Calculated properties

crystal; space group; case; theory; remark; E_surf [J/m2]
Al3Ta; I4/mmm; (102) surface, axes: 3.8 × 3.8 × 8.6 Å; r2SCAN+rVV10//rev-vdW-DF2; not checked against measurements; 2.6